Simulation summary

PBE predicts that HfSnSe<sub>3</sub>S (P1, no. 1) has an enthalpy of mixing ΔH<sub>mix</sub> from the Pc end members HfSnS<sub>4</sub> and HfSnSe<sub>4</sub> of 9.647 meV atom⁻¹.